Calculated properties

HSE06 hybrid DFT run on α-quartz silicon(IV) oxide (No. 154), Si-site B paired with O-site N (B(Si)–N(O)) finished: binding energy (isolated defects minus complex) for (B(Si)–N(O))^{+1} formed from B(Si)^{0} + N(O)^{+1} = 2.85 eV, binding energy (isolated defects minus complex) for (B(Si)–N(O))^{0} formed from B(Si)^{0} + N(O)^{0} = 1.73 eV, binding energy (isolated defects minus complex) for (B(Si)–N(O))^{-1} formed from B(Si)^{-1} + N(O)^{0} = 0.23 eV, binding energy (isolated defects minus complex) for (B(Si)–N(O))^{-2} formed from B(Si)^{-1} + N(O)^{-1} = -1.77 eV
HSE06 hybrid DFT run on monoclinic HfO2 (P21/c), S on O's site next to a vacancy of O (remark: S_O–v_O(+8) is lower with its parts further apart; S_O–v_O(+8) has rearranged away from the named sites; S_O–v_O(+8) may not be converged; the host may rearrange around S_O–v_O(+8); S_O(+8) may not be converged; a level of S_O–v_O may be missing) finished: binding energy (isolated defects minus complex) for Fermi level at the host's own trapped hole's level = -2.49 eV
r2SCAN meta-GGA run on sapphire (aluminum(III) oxide), Al-site Ge paired with Al-site Mg (Ge(Al)–Mg(Al)) finished: binding energy (isolated defects minus complex) for (Ge(Al)–Mg(Al))^{0} formed from Ge(Al)^{+1} + Mg(Al)^{-1} = 0.60 eV, binding energy (isolated defects minus complex) for (Ge(Al)–Mg(Al))^{-2} formed from Ge(Al)^{-1} + Mg(Al)^{-1} = -0.37 eV
r2SCAN meta-GGA run on ordered Hf0.5Zr0.5O2 (No. 7), Hf-site Sr paired with Hf-site W (Sr(Hf)–W(Hf)), ordered alloy finished: binding energy (isolated defects minus complex) for (Sr(Hf)–W(Hf))^{0} formed from Sr(Hf)^{-2} + W(Hf)^{+2} = 0.86 eV, binding energy (isolated defects minus complex) for (Sr(Hf)–W(Hf))^{-1} formed from Sr(Hf)^{-2} + W(Hf)^{+1} = 0.51 eV, binding energy (isolated defects minus complex) for (Sr(Hf)–W(Hf))^{-2} formed from Sr(Hf)^{-2} + W(Hf)^{0} = 0.05 eV, binding energy (isolated defects minus complex) for (Sr(Hf)–W(Hf))^{-3} formed from Sr(Hf)^{-2} + W(Hf)^{-1} = -0.12 eV
r2SCAN meta-GGA run on m-zirconium(IV) oxide, Zr-site Ge paired with Zr-site Nb (Ge(Zr)–Nb(Zr)) finished: binding energy (isolated defects minus complex) for (Ge(Zr)–Nb(Zr))^{+2} formed from Ge(Zr)^{+1} + Nb(Zr)^{+1} = -0.08 eV, binding energy (isolated defects minus complex) for (Ge(Zr)–Nb(Zr))^{+1} formed from Ge(Zr)^{0} + Nb(Zr)^{+1} = 0.23 eV, binding energy (isolated defects minus complex) for (Ge(Zr)–Nb(Zr))^{-1} formed from Ge(Zr)^{-2} + Nb(Zr)^{+1} = 0.50 eV, binding energy (isolated defects minus complex) for (Ge(Zr)–Nb(Zr))^{-2} formed from Ge(Zr)^{-2} + Nb(Zr)^{0} = 0.13 eV, binding energy (isolated defects minus complex) for (Ge(Zr)–Nb(Zr))^{-3} formed from Ge(Zr)^{-2} + Nb(Zr)^{-1} = -0.17 eV
HSE06 hybrid DFT run on indium gallium zinc oxide (InGaZnO4) (No. 10), Zn-site Li paired with an interstitial H atom (Li(Zn)–H(i)), ordered alloy finished: binding energy (isolated defects minus complex) for (Li(Zn)–H(i))^{+1} formed from Li(Zn)^{0} + H(i)^{+1} = 0.46 eV, binding energy (isolated defects minus complex) for (Li(Zn)–H(i))^{0} formed from Li(Zn)^{-1} + H(i)^{+1} = 0.91 eV
HSE06 hybrid DFT run on hexagonal germanium(IV) oxide, Ge-site Hf paired with O-site N (Hf(Ge)–N(O)) finished: binding energy (isolated defects minus complex) for (Hf(Ge)–N(O))^{+1} formed from Hf(Ge)^{0} + N(O)^{+1} = 0.24 eV, binding energy (isolated defects minus complex) for (Hf(Ge)–N(O))^{0} formed from Hf(Ge)^{0} + N(O)^{0} = -0.51 eV, binding energy (isolated defects minus complex) for (Hf(Ge)–N(O))^{-1} formed from Hf(Ge)^{0} + N(O)^{-1} = -0.62 eV
r2SCAN meta-GGA run on CuAu-I ordered In0.5Ga0.5As (No. 115), arsenic–gallium divacancy (V(As)–V(Ga)), ordered alloy (remark: v_Ga can rearrange into a lower defect) finished: binding energy (isolated defects minus complex) for (V(As)–V(Ga))^{0} formed from V(As)^{+1} + V(Ga)^{-1} = 1.45 eV, binding energy (isolated defects minus complex) for (V(As)–V(Ga))^{-2} formed from V(As)^{+1} + V(Ga)^{-3} = 1.73 eV
HSE06 hybrid DFT run on α-gallium mononitride, N-site P paired with a missing N atom (P(N)–V(N)) finished: binding energy (isolated defects minus complex) for Fermi level at the valence band maximum = 0.13 eV, binding energy (isolated defects minus complex) for Fermi level in the middle of the gap = 0.30 eV, binding energy (isolated defects minus complex) for Fermi level at the conduction band minimum = 1.04 eV, binding energy (isolated defects minus complex) for neutral defects = 0.68 eV
r2SCAN meta-GGA run on diamond-cubic germanium, substitutional B dopant paired with a substitutional Sn dopant (B(Ge)–Sn(Ge)) finished: binding energy (isolated defects minus complex) for (B(Ge)–Sn(Ge))^{-1} formed from B(Ge)^{-1} + Sn(Ge)^{0} = 0.15 eV
HSE06 hybrid DFT run on 4H-carborundum, Si-site Mg paired with Si-site Ti (Mg(Si)–Ti(Si)) finished: binding energy (isolated defects minus complex) for Fermi level at the valence band maximum = -0.05 eV, binding energy (isolated defects minus complex) for Fermi level in the middle of the gap = 0.21 eV, binding energy (isolated defects minus complex) for Fermi level at the conduction band minimum = 0.09 eV, binding energy (isolated defects minus complex) for neutral defects = 0.10 eV
PBE0 run on ZrSiO4 (I41/amd), P on Si's site next to a vacancy of O finished: binding energy (isolated defects minus complex) for (P(Si)–V(O))^{+3} formed from P(Si)^{+1} + V(O)^{+2} = -0.82 eV, binding energy (isolated defects minus complex) for (P(Si)–V(O))^{+1} formed from P(Si)^{+1} + V(O)^{0} = 1.04 eV, binding energy (isolated defects minus complex) for (P(Si)–V(O))^{0} formed from P(Si)^{+1} + V(O)^{-1} = 1.51 eV, binding energy (isolated defects minus complex) for (P(Si)–V(O))^{-1} formed from P(Si)^{-1} + V(O)^{0} = 1.21 eV, binding energy (isolated defects minus complex) for (P(Si)–V(O))^{-3} formed from P(Si)^{-1} + V(O)^{-2} = 1.75 eV